Computed values

Crystal, Theory, Length of the breaking C-H bond in the transition state [angstrom], H-O separation at the saddle point for the nascent bond [angstrom], Magnitude of the TS imaginary frequency with the slab atoms held fixed [cm^-1], Total net Bader charge of the adsorbed species in the TS geometry [e], ΔZPE‡ (forward) [eV]
the reaction cyclo[C(CH2)CHCHCHCH]* + O* → cyclo[C(CH)CHCHCHCH]* + OH* on Ru(0001), rev-vdW-DF2, 1.51, 1.24, 1522, -1.25, -0.19